{"compound": "vanadium(IV) sulfide", "system": "Hf dopant on a vanadium site in a sheet, substituted fraction x = 1/12", "method": "PBEsol", "remark": "doubtful", "net μ_spin per cell [μ_B]": 4.595}
{"compound": "tetragonal K4IBr2Cl", "space_group": "I4/mmm, tetragonal", "method": "PBE0", "theoretical electronic band gap [eV]": 5.79}
{"compound": "monoclinic Ti4Si3Ge", "space_group": "P2/m, monoclinic", "system": "neutral Ti vacancy (site 2 of 2), simulation box of 32 atoms", "method": "PBEsol", "average outward displacement of the defect's nearest neighbors [Å]": -0.055, "greatest distance moved by any host atom [Å]": 0.113}
{"compound": "(100)-oriented tetragonal SnMg2SiN4 surface", "space_group": "I-4, tetragonal", "system": "4.7 Å slab", "method": "PBE", "E_vac − E_VBM [eV]": 4.39}
{"compound": "trigonal indium gallium aluminum nitride (In2Ga3AlN6)", "space_group": "P3m1, trigonal", "system": "Ge dopant on a N site (site 5 of 6), 4.17% Ge-doped", "method": "HSEsol", "remark": "doubtful: the step to a band edge, which was taken from another method's bands, may not hold here", "theoretical electronic gap between occupied and empty levels [eV]": 0.000}
{"compound": "Mo3Al5", "space_group": "Pmmm", "system": "Nb substituting for Mo (next to 8 Al and 4 Mo), 16.7% Nb", "method": "PBEsol", "cell parameter a [Å]": 3.585, "b [Å]": 4.160, "cell parameter along the c axis [Å]": 8.090, "avg. dopant–NN distance (12 neighbors) [Å]": 2.814, "volumetric strain based on volume per atom [%]": 1.244}
{"compound": "B2 AlPd", "space_group": "Pm-3m", "system": "(110) surface, 10.8 Å film", "method": "PBEsol", "electron work function [eV]": 4.81}
{"compound": "GaBSb2", "space_group": "R3m", "system": "(11-20) surface, 6.0 Å film", "method": "WC", "electron work function [eV]": 3.96}